{"formula": "Mn3Ga2Al2", "sg": "C2/m, no. 12", "xc": "r2SCAN", "average volume per atom [Å³ per atom]": 14}
{"formula": "Mn2Au3Al3", "sg": "P63/mcm, no. 193", "xc": "r2SCAN", "average volume per atom [Å³ per atom]": 17}
{"formula": "TiNbCAs", "sg": "P-6m2, no. 187", "xc": "r2SCAN", "average volume per atom [Å³ per atom]": 14}
{"formula": "PbMgSn2Br8", "sg": "P2/m, no. 10", "xc": "r2SCAN+rVV10", "average volume per atom [Å³ per atom]": 33}
{"formula": "SrNbIr", "sg": "P4/nmm, no. 129", "xc": "r2SCAN", "average volume per atom [Å³ per atom]": 25}
{"formula": "Li4AlNbO6", "sg": "C2, no. 5", "xc": "r2SCAN", "average volume per atom [Å³ per atom]": 9}
{"formula": "Sr6CaMn4O13", "sg": "P21, no. 4", "xc": "r2SCAN+U", "average volume per atom [Å³ per atom]": 14}
{"formula": "C17H17ClO4", "sg": "P-1, no. 2", "xc": "r2SCAN+rVV10", "average volume per atom [Å³ per atom]": 9}
{"formula": "GdMo5O8", "sg": "P21/c", "xc": "r2SCAN+U", "average volume per atom [Å³ per atom]": 13}
{"formula": "CsPm(SeO4)2", "sg": "P-3, no. 147", "xc": "r2SCAN", "average volume per atom [Å³ per atom]": 20}
{"formula": "ZnIn8", "sg": "I4/mmm, no. 139", "xc": "r2SCAN", "average volume per atom [Å³ per atom]": 26}
{"formula": "ZnSnP4O12", "sg": "C2/c", "xc": "r2SCAN", "average volume per atom [Å³ per atom]": 13}
{"formula": "TlAgF3", "sg": "Pm-3m, no. 221", "xc": "r2SCAN", "average volume per atom [Å³ per atom]": 16}
{"formula": "LiTi3N4", "sg": "Cmmm, no. 65", "xc": "r2SCAN", "average volume per atom [Å³ per atom]": 9}
{"formula": "UFe2Ge2", "sg": "I4/mmm", "xc": "r2SCAN", "average volume per atom [Å³ per atom]": 17}
{"formula": "calcium diantimonide", "sg": "Cmcm, no. 63", "xc": "r2SCAN+rVV10", "average volume per atom [Å³ per atom]": 28}